formula; space group; method; volume [Å³/atom]
CuIrLaCa; Amm2; AM05; 22.8
ScY2MgN; P4/mmm; r²SCAN; 21.6